1. low-density amorphous structure of InGaZnO₄ at 5.53 grams per cubic centimetre, O atom (neighbours Ga at 1.84 Å (which has 4 O), Zn at 1.85 Å (4 O), Zn at 1.96 Å (4 O); H at 2.24 Å; 2.24 Å from the defect) at interstitial H (charge 0; as H on metal; nearest metals Zn at 1.7 Å, Zn at 1.7 Å, Ga at 3.0 Å, Zn at 3.3 Å and In at 3.4 Å): r²SCAN (remark: a learned potential made the glass; the structure isn't a minimum in HSE06; this form is never the stable one in HSE06) s-orbital spin population in the atom's PAW sphere 0.007 electrons, p-projected spin density integrated over the atomic PAW sphere 0.120 electrons
2. NTa₂ (space group P3̄1m, No. 162), solute Mn atoms, chemical potentials bounded by the elemental phases or spontaneous vacancy formation, competing compounds not considered: PBEsol on r2SCAN geometries (remark: the same calculation in r2SCAN missed its lab check) activation energy for Ta-vacancy-mediated diffusion at equilibrium under Ta-rich conditions, referenced to the most stable site 5.53 eV, N-rich equilibrium activation enthalpy of diffusion via V_Ta, with its most stable site as the zero of energy 3.94 eV